{"compound": "Ti3NbPd2", "space_group": "#123", "method": "DFT-r2SCAN", "remark": "without LO-TO splitting", "top zone-centre optical mode [cm-1]": 273}
{"compound": "BaAu2P4", "space_group": "#70", "system": "(010) plane strained biaxially by +1%", "method": "HISS", "remark": "without LO-TO splitting", "top zone-centre optical mode [cm-1]": 493}
{"compound": "Ba2GeSiN4", "space_group": "I-4", "method": "DFT-r2SCAN", "computed direct band gap [eV]": 3.032}
{"compound": "Zr5Nb3Pd2", "space_group": "#38", "method": "DFT-HSE06", "remark": "doubtful: it relaxed to a cell whose proportions differ from the given one's by over 8%", "computed E_gap [eV]": 0.00}
{"compound": "Mn4C5", "space_group": "#87", "method": "DFT (LDA)", "average DOS within approximately ±0.2 eV of the Fermi level [states/eV per atom]": 0.932, "near-EF spin polarization [%]": -22.66, "largest atomic spin magnetic moment [Bohr magnetons]": 1.032}
{"compound": "CaScAu2Pb2", "space_group": "#164", "method": "DFT-r2SCAN", "computed E_gap [eV]": 0.00}
{"compound": "TaNbAsBi", "space_group": "#25", "method": "DFT-HSE06", "lowest zone-centre optic mode frequency (negative when imaginary) [cm-1]": 47.21}
{"compound": "CdGaSbS", "space_group": "R3m", "system": "-0.8% biaxial strain in the (11-20) plane", "method": "PET-MAD-S 1.6 (machine-learned potential)", "strain energy per atom [meV atom⁻¹]": 1.040, "direction-averaged in-plane stress σip (positive for tension) [GPa]": -0.791}